formula, symmetry, experiment, method, density [g/cm³], energy above competing phases [meV/atom], cohesive energy [eV/atom], states at Fermi level [per eV per atom]
C15 ZrFe2, Fd-3m, density = 7.7 g/cm³, PBE, 7.76, -105, 5.64, 0.71